DFT results

Cs4TlBr5 [I4]
functional: HLE16
remark: doubtful
hole effective mass mh* harmonically averaged over directions: 4.057 m_e